DFT results

transition-state theory on ωB97M-V//r2SCAN+rVV10 gives the reaction C2H5* + H2O → C2H6O + H* at a full inhibitor layer of iodoethane (bound by EtI → C2H5* + I*; 1.7 per nm²) on a-HfO2 with a surface OH coverage of 6.7 per nm² (1.19 nm² cell, gas at 10 Pa) (remark: r2SCAN+rVV10 missed its lab check on layers' densities and losses; one patch of a glass that a learned potential made) a k_B T² d ln k/dT for the reaction from the adsorbed state at 250 °C of 2.14 eV, a log10[k(250 °C)/s⁻¹] for the adsorbed precursor state reacting of -8.1, a lg(k_rev/s⁻¹), T = 250 °C of -7.4 and a log10 of the reaction probability per surface collision at 250 °C of -17.5.